DFT results

When Be3Hf2O7 (space group P-421m) is calculated with r²SCAN, the crystallographic density Dx is 7.60 g/cc, the energy above the convex hull of competing phases is 131 meV atom⁻¹ and the energy of cohesion is 6.93 eV/atom.

When YTiRuO6 (space group P312) is calculated with r²SCAN, the crystallographic density Dx is 5.07 g/cc, the energy above the convex hull of competing phases is 23 meV atom⁻¹ and the energy of cohesion is 6.22 eV/atom.

We ran r²SCAN on Sr2HfNbO6 (space group C2/m) and found that its crystallographic density Dx is 6.72 g/cc, its energy of cohesion is 6.67 eV/atom and its total DOS at the Fermi energy is 0.271 per eV per atom.

When Ac2PdHg (space group Amm2) is calculated with r²SCAN, the crystallographic density Dx is 10.14 g/cc, the energy of cohesion is 3.56 eV/atom and the total DOS at the Fermi energy is 0.736 per eV per atom.

We ran r²SCAN on CaIrAl (space group Pnma) and found that its crystallographic density Dx is 7.46 g/cc, its energy above the convex hull of competing phases is 23 meV atom⁻¹, its energy of cohesion is 4.99 eV/atom and its total DOS at the Fermi energy is 0.41 per eV per atom.

When YBiO2Se (space group Cmcm) is calculated with r²SCAN, the crystallographic density Dx is 7.55 g/cc, the energy above the convex hull of competing phases is 103 meV atom⁻¹ and the energy of cohesion is 5.12 eV/atom.

We ran rev-vdW-DF2 on hexagonal Bi2Ge2Te5 and found that its crystallographic density Dx is 7.09 g/cc and its energy above the convex hull of competing phases is 8 meV atom⁻¹. In experiments on it, the density is 7.28 g/cm³ (trigonal, 87 K, calculated from lattice parameters).

We ran r²SCAN+U on tristrontium tungstate (space group C2/c) and found that its crystallographic density Dx is 6.24 g/cc and its energy above the convex hull of competing phases is 11 meV atom⁻¹.

We ran r²SCAN+rVV10 on Ni3GaTe2 (space group R3m) and found that its crystallographic density Dx is 7.55 g/cc, its energy above the convex hull of competing phases is 5 meV atom⁻¹, its energy of cohesion is 4.10 eV/atom and its total DOS at the Fermi energy is 0.61 per eV per atom.

We ran r²SCAN on calcium oxide (space group P63/mmc) and found that its crystallographic density Dx is 2.84 g/cc and its energy of cohesion is 5.58 eV/atom. In experiments on CaO (Fm-3m), the cohesive energy is 5.5 eV per atom (from formation heats). In experiments on CaO (lime, cubic, Fm-3m), the density is 3.3 g/cm³.

We ran r²SCAN on Be2MoO4 (space group Pnma) and found that its crystallographic density Dx is 4.30 g/cc, its energy above the convex hull of competing phases is 344 meV atom⁻¹ and its energy of cohesion is 5.78 eV/atom.

We ran r²SCAN on Be2B2O5 (space group Imm2) and found that its crystallographic density Dx is 3.13 g/cc, its energy above the convex hull of competing phases is 120 meV atom⁻¹ and its energy of cohesion is 6.44 eV/atom.

When LiPdCrO4 (space group Imma) is calculated with r²SCAN+U, the crystallographic density Dx is 5.17 g/cc and the energy above the convex hull of competing phases is -6 meV atom⁻¹.

We ran r²SCAN+rVV10 on Si3As4O12 (space group C2) and found that its crystallographic density Dx is 3.49 g/cc and its energy above the convex hull of competing phases is 40 meV atom⁻¹.

When CaBiSiS4 (space group P4/nnc) is calculated with r²SCAN, the crystallographic density Dx is 3.34 g/cc, the energy above the convex hull of competing phases is 166 meV atom⁻¹ and the energy of cohesion is 3.96 eV/atom.

When InSbTe4 (space group C2/m) is calculated with r²SCAN+rVV10, the crystallographic density Dx is 6.65 g/cc, the energy above the convex hull of competing phases is 89 meV atom⁻¹, the energy of cohesion is 2.72 eV/atom and the total DOS at the Fermi energy is 0.45 per eV per atom.